First-principles data

Formula & Symmetry & Case & Functional & Remark & Result \\
\hline
B_C–H complex near the interface between SiO$_2$ and the polar faces of 4H-SiC & - & 3.8 Å into the 4H-SiC from interface 1, the Si face, (0001), of 4H-SiC against SiO2 & r2SCAN & one site in one model; the passivant doesn't stay bonded at the defect; the same calculation in HSE06 missed its lab check & thermodynamic charge-state transition energy (0/-2) measured from the valence band top of 4H-SiC 2.43 eV \\
GaN & - & Fe$_{\mathrm{Ga}}$–Li$_{\mathrm{Ga}}$, charge -2, spin 5/2, about Cs symmetry, nucleus: Ga with 4 N at 1.88 to 1.99 Å, 3.14 Å from the atom with the most spin, mean of 2 alike & HSE06 & the isotropic part lacks core polarization & ⁶⁹Ga A-tensor eigenvalue of least magnitude 14.0 MHz; gallium-69 hyperfine parameter along the principal axis of second-strongest coupling 14.8 MHz; largest-magnitude principal value of the ⁶⁹Ga hyperfine tensor 18.7 MHz \\
substitutional Ir at the Nb site 1.2 Å below the Si-terminated NbSi$_2$(10-12) surface & - & - & rev-vdW-DF2 & this method missed its lab check on pure metals & formation energy of substitutional Ir on the Nb site (referenced to the elemental solids) 0.06 eV; E$_{segr}$ from a like site at 4.1 Å depth to this site (negative if exothermic) -0.97 eV \\
ordered Ga$_{0.5}$Al$_{0.5}$Sb & P-4m2 & F$_{\mathrm{i}}$ defect, an ordered alloy & r²SCAN+rVV10 & - & QTAIM charge of the F atom with the defect in the +1 charge state -0.91 e; QTAIM charge of the F atom with the defect in the -1 charge state -0.99 e \\
bare (001) surface of monoclinic HfO$_2$ & - & Cl atom (bonded to 2 Hf of the surface) of reacted AlCl3 (split into AlCl2 (on Hf and O) and Cl (on Hf)), coverage 0.95 per nm² & r²SCAN ΔSCF on r²SCAN+rVV10 geometries & not checked against measurements; the surface is metastable, as it has a lower form; other products may be lower & Cl 2p3/2 binding energy shift relative to Cl bonded to Al in gas-phase AlCl$_3$ -1.58 eV; ΔBE_initial(Cl 2p3/2) vs. Cl bonded to Al in AlCl$_3$(g) 0.14 eV; final-state effect on the Cl 2p3/2 core-electron binding energy shift from Cl bonded to Al in gaseous AlCl$_3$ -1.72 eV \\
gas-phase abstraction reaction of VCl$_4$ with CH$_3$ to give VCl$_3$ and CH$_3$Cl & - & - & transition-state theory with Eckart tunneling on CCSD(T)//ωB97X-D3(BJ) & not checked against measurements; a large T1 diagnostic; its basis overbinds saddles with such heavy atoms, so the barrier is probably too low & log10(k$_∞$/cm³ molecule⁻¹ s⁻¹) at 100 °C -14.1; log10(k$_∞$/cm³ molecule⁻¹ s⁻¹) at 200 °C -13.6; log10(k$_∞$/cm³ molecule⁻¹ s⁻¹) at 300 °C -13.3; log10(k$_∞$/cm³ molecule⁻¹ s⁻¹) at 400 °C -13.0 \\
aniline adsorbed on AlN(10-10), with one OH on each top Al and one H on each top N & - & coverage 1.08 per nm², intact & r²SCAN+rVV10 in VASP & not checked against measurements; the surface is metastable, as it has a lower form & E$_{slab}$+ads − E$_{slab}$ − E$_{ads}$,free -0.74 eV \\
Si & - & Zn$_{\mathrm{Si}}$–Cr$_{\mathrm{i}}$, charge 0, spin 2, about Cs symmetry, nucleus: Cr with 1 Zn at 2.45 Å and 9 Si at 2.54 to 2.84 Å, part of the defect and with the most spin & HSE06 & transition-metal guests' couplings missed their lab check; the orbital term is left out, and may be large & isotropic ⁵³Cr hyperfine coupling constant 16.1 MHz; b(⁵³Cr) (hyperfine convention A∥ = a$_{iso}$ + 2b) -2.84 MHz \\
reaction Al(CH$_3$)$_2$* → Al(CH$_3$)* + CH$_3$* on Al/Rh-terminated RhAl(110) precovered with 8.9 C per nm² & - & 1.01 nm² cell & harmonic transition-state theory on rev-vdW-DF2 & this method missed its lab check on clean surfaces' barriers; the surface itself rearranges; the layer rearranges into a lower form than its reference; the layer has a lower arrangement that the search missed; counts from the reactant's rearranged layer; the top may be too high, as its layer is in a higher form than the reactant's; may include a further rebuilding of the surface; the layer is metastable; no saddle, and the path may rise further & base-10 logarithm of the forward reaction rate constant in s⁻¹ at 200 °C 9.7; base-10 logarithm of the forward reaction rate constant in s⁻¹ at 300 °C 10.4; base-10 logarithm of the forward reaction rate constant in s⁻¹ at 400 °C 10.9; log₁₀(k_−1/s⁻¹), reverse step, per site with θ = 1 for each reacting adsorbate, T = 300 °C 5.5 \\
fluorinated TiO$_2$ anatase (101) carrying 5.2 atop and 5.2 bridging F per square nanometre, after each of 2.6 O per square nanometre was replaced by 2 F & - & reaction O(surface) + F2(g) → 2 F(surface) + 1/2 O2(g), 1.16 nm² cell & r²SCAN+rVV10 & not checked against measurements; a rebuilt layer, which a real surface needn't reach & mean reaction energy between zero coverage and this coverage -3.93 eV \\
NbN & P-6m2 & Sb diffusion via vacancies, on Nb's site, paired with a vacancy of Nb, rich limits set by the pure elements or spontaneous vacancies, ignoring other compounds & PBEsol on r²SCAN geometries & the same calculation in r2SCAN missed its lab check; diffusion in real samples may be far faster & E$_a$ for diffusion, equilibrium c$_v$, Nb-rich 6.47 eV; E$_a$ for diffusion, equilibrium c$_v$, N-rich 3.80 eV \\
pristine MgO(100) & - & F atom (bonded to Mo, and to Mg of the surface; one of 4 alike) of intact adsorbed MoF6, coverage 0.71 per nm² & HSE06 ΔSCF on r²SCAN+rVV10 geometries & not checked against measurements; a bond of the surface opens; less sure, as electrons probably drifted into a level that the hole pulls down & F 1s binding energy shift relative to F bonded to Mo in gas-phase MoF$_6$ -3.18 eV \\
alpha-quartz SiO$_2$ & - & Al$_{\mathrm{Si}}$–Va$_{\mathrm{O}}$, net spin 0 μB at charge +1 and 1 μB at charge 0, in a metastable form at charge +1 & DD-r²SCAN & it has rearranged away from the named sites; one charge is never the lowest (negative U); the carrier changes its orbital on the way; one vibration describes it poorly; such barriers missed their lab check, and real ones can be far lower & classical hole capture barrier at charge 0 from the configuration coordinate diagram 0.85 eV; hole capture barrier from Marcus theory (initial charge state 0) 0.41 eV \\
clean iridium (111) surface & - & ordered monolayer of the alcohol C4H10O (R-OH → RO* + ½ H2, R = butyl), 3.93 molecules per nm², 1 per cell & rev-vdW-DF2 & this kind of calculation missed its lab check; such changes were mostly too negative & work function difference (coated minus uncoated) -1.10 eV \\
aqueous oxidation of the Si-Si bond of Si(NH2)3-SiH3 (a cluster model of silicon-rich nitride) by peracetic acid & - & 3 further explicit waters, etchant at 1 mol/L, multistep oxidation & B3LYP-D4/C-PCM & this method missed its lab check & Gibbs free energy increase at 25 °C between the two points that define the ωB97M-V barrier 31.9 kJ mol⁻¹ \\
MgZnO$_2$ in space group Pmc2₁ with 3.12% Hf substitution on the Zn sublattice, 6.6×10²⁰ cm⁻³ & - & ordered alloy, periodic array of neutral dopants, at the undoped r2SCAN lattice, site symmetry m & r2SCAN & not checked against measurements & average distance from Hf to its nearest neighbors 2.019 Å; length of the shortest bond to hafnium 1.936 Å; maximum nearest-neighbour distance of Hf 2.087 Å; displacement of the Hf atom from its ideal lattice site 0.18 Å; mean undoped-host bond length at the substitution site 1.982 Å \\
P substituting for Si near the interface between HfO$_2$ and Si(001) & - & 8.5 Å into the Si from interface 1, the upper (001) face of Si against HfO2 & r2SCAN & one site in one model; shallow levels aren't counted & equilibrium charge state for any Fermi level position in the Si gap 1 e \\
O vacancy near an interface of the Hf$_{0.5}$Zr$_{0.5}$O$_2$/SiO$_2$/Si(001) stack & - & 0.1 Å into the amorphous Hf0.5Zr0.5O2 from interface 2, the first interface of SiO2 with Hf0.5Zr0.5O2, at a site bonded to 1 Si + 2 Zr & HISS & one site in one model; shallow levels aren't counted; the defect moves or rebonds away from this site; includes a wider rearrangement of the stack; a lower state of another sort isn't counted; a lower structure may be missing & stable defect charge at E$_F$ − E$_V$ = 0, with E$_V$ that of Si 2 e; q(E$_F$ = E$_C$), Si 0.00 e \\
ordered Ga$_{0.875}$Al$_{0.125}$As & F-43m & K$_{\mathrm{i}}$ defect, an ordered alloy & DD-RSH-CAM & a lower state may be missing; this method missed its lab check & most positive stable charge 1 e; lower end of the stable charge-state range 0.00 e \\
4H-SiC & P6$_3$mc & Fe$_{\mathrm{Si}}$ defect, 4H polytype, hexagonal (h) Si site, charge +2, 2 unpaired electrons, no free-carrier scattering, 1e20 defects/cm³, 300 K, relaxation-time approximation & HSE06 (partly with r²SCAN force constants) + T-matrix and Boltzmann transport & the same calculation in r2SCAN missed its lab check on dopants that give free carriers; the defect's scattering is probably a little low; leaves out scattering by the defect's spin or reorientation; from a small supercell, whose images affect the defect strongly & phonon frequency at 50% cumulative lattice thermal conductivity 2.7 THz; mean free path below which phonons carry 50% of the heat 1400 nm \\
reaction Ru(cymene)(chd)* → Ru(chd)* + cymene* on Ru(0001) precovered with 5.0 O per nm² & - & 1.59 nm² cell, chd: 1,3-cyclohexadiene, cymene: p-cymene & RPBE//rev-vdW-DF2 & DFT didn't follow the whole path; the reactant is unbound in this method, so this means little & forward activation barrier from the adsorbed reactant 1.99 eV \\
RuCl2(CO)3* + Al* → RuCl(CO)3* + AlCl* at the Al-terminated (100) facet of RuAl with 14.9 Al per nm² already preadsorbed & - & in-plane cell area 1.61 nm² & optB88-vdW//rev-vdW-DF2 & the same calculation in rev-vdW-DF2 missed its lab check on clean surfaces' barriers; the surface itself rearranges; it may split as it lands; the layer is metastable; no saddle was found on the path & energy barrier of the proposed pathway from the isolated adsorbed reactants 0.24 eV \\
amorphous mixed oxide of indium, gallium and zinc in the atomic proportions 5:1:6 & - & In atom (with a share of the trapped electrons; neighbours O at 2.07, 2.16, 2.24 and 2.38 Å; nearest metal In at 2.90 Å; 3.94 Å from the defect) at interstitial H (charge -1; as a hydroxyl; nearest metals Zn at 2.3 Å, Zn at 2.4 Å, Zn at 2.5 Å, In at 2.9 Å and Zn at 2.9 Å) & LAK ΔSCF on r²SCAN geometries & not checked against measurements; a learned potential made the glass; it may ionize in a larger cell; metals trap two of the electrons, and in HSE06 such forms are almost never as stable as charge +1; includes a lasting rearrangement of the glass; without the cell's charged background, about 0.2 eV higher per unit of positive charge & ΔE$_B$(In 3d) with respect to the pristine-film In average -0.79 eV \\
solid HfF$_4$ & C2/c & etch reaction HfF4(s) + Hdmae(g) → HfF3(dmae)(g) + HF(g) (dmae = 2-dimethylaminoethoxide) & HSE06-D3(BJ)//r²SCAN+rVV10 & only r2SCAN+rVV10 has a lab check's verdict & energy of the overall reaction per atom removed 2.09 eV \\
monoclinic Ga$_2$O$_3$ & - & F$_{\mathrm{O}}$–Mg$_{\mathrm{Ga}}$, charge 0, on the O site with 3 Ga at 1.84 to 1.94 Å and the Ga site with 6 O at 1.94 to 2.07 Å, atom: F with 2 Ga at 1.91 to 2.17 Å and 1 Mg at 2.11 Å, part of the defect & r²SCAN ΔSCF & such values missed their lab check, which had only other elements & ΔE$_B$(F 1s) relative to F_O (q = +1) -0.28 eV; initial-state F 1s binding-energy shift with respect to the F_O defect with charge +1 -0.49 eV; core-hole screening contribution to the F 1s binding-energy shift with respect to substitutional F_O with charge +1 0.21 eV \\
reaction CuI* + Al* → AlI* + Cu* on Al/Cu-terminated η2-CuAl(001) (axes b < c < a) & - & - & RPBE//rev-vdW-DF2 & this method puts whole depositions too far uphill & ΔE$_{rxn}$ (species adsorbed separately) 0.47 eV \\
ferroelectric NbLiO$_3$ & - & Sn$_{\mathrm{Nb}}$ defect & r2SCAN & - & QTAIM charge of the Sn atom with the defect in the +2 charge state 2.60 e; QTAIM charge of the Sn atom with the defect in the +1 charge state 2.60 e \\
IrSi & Pnma & F trapped at a vacancy of Ir, F next to 1 Si and 1 Ir & PBEsol on rescaled r²SCAN geometries & not checked against measurements & E$_b$ of interstitial F to the vacancy (no ZPE, E$_b$ > 0 for attraction) 2.38 eV; energy released when the vacancy captures an interstitial F atom (positive if exothermic, with r²SCAN zero-point correction) 2.38 eV \\
a free-standing (001) film of 6 cation layers cut from monoclinic (P21/c) Hf0.5Zr0.5O2 & - & Hf and Zr in alternate planes, 2×1 cell, bare, doped with 2 Y for Hf and 1 O vacancy per 53 Å² cell, dopants in the middle layers & LDA on r²SCAN+rVV10 geometries & not checked against measurements & solution energy with chemical potentials set by bixbyite-type Y$_2$O$_3$ and m-HfO$_2$ 0.471 eV per Y \\
Al$_2$MgO$_4$ spinel & Fd-3m & K$_{\mathrm{Al}}$ defect & DD-RSH-CAM & - & ZPL position for electron capture by a center of charge -1 5.76 eV; lattice reorganization energy λ (e⁻ capture, initial q = -1) 1.50 eV; average phonon energy ⟨ħω⟩ for electron trapping at a defect of charge -1 71 meV; lower-bound Huang-Rhys factor for capture of an electron by the defect with charge -1 21.1; classical electron capture barrier ΔE$_b$ (initial charge -1) 3.02 eV; peak photon energy emitted if electron capture by the -1 charge state is radiative 4.26 eV \\
gaseous Ir(chd) & - & name: (1,3-cyclohexadiene)iridium & binary-encounter-Bethe (BEB) theory on G0W0 levels//ωB97X-D3(BJ) & not checked against measurements & Maxwellian-averaged ionization rate coefficient at an electron temperature of 2 eV 2.4e-15 m³/s; Maxwellian-averaged ionization rate coefficient at an electron temperature of 3 eV 1.2e-14 m³/s; Maxwellian-averaged ionization rate coefficient at an electron temperature of 5 eV 5.2e-14 m³/s; Maxwellian-averaged ionization rate coefficient at an electron temperature of 10 eV 2.1e-13 m³/s \\
β-Si3N4(0001) with 6.0 NH2 and 6.0 NH per nm² & - & etch step (*N)2Si(OH)2 + H2O(g) + NH3(g) → (*N)Si(OH)3 + *NH + NH3(g) (H2O breaking the Si-N back bond, with NH3 as the proton's relay; once the site has reacted with 1 H2O; the site also has a dative bond to *NH2), 1.50 nm² cell & HSE06-D3(BJ)//r²SCAN+rVV10 & r2SCAN+rVV10 missed its lab check on barriers; a barrierless path may exist; a higher saddle may lie on the way; a lower path may exist; other bonds change too; the saddle covers only a later part of the step & intrinsic barrier from the adsorbed state 2.79 eV; E$_{TS}$ relative to the separated reactants 1.82 eV \\